Computed values

1. B11 TiCu, manganese-for-titanium substitution (Mn$_\text{Ti}$), sublattice concentration 1/16: r2SCAN substitution energy 0.5 eV
2. Ti$_{4}$InBiN$_{2}$ [No. 187], neutral bismuth antisite on the titanium site (Bi$_\text{Ti}$) (site 2 of 2), 32 atoms per supercell, pure elements as reference: PET-OMAD-S (machine-learned potential) formation energy 4.8 eV
3. ScGa$_{4}$AlN$_{6}$ [No. 156]: HSE06 computed widest gap near the Fermi level 3.654 eV, computed gap between filled and empty levels 3.654 eV
4. Ta2VRu5 [Pbam], (100) surface, 5.3 Å film: PBEsol density of states within about 0.2 eV of the Fermi level 0.818 states/eV per atom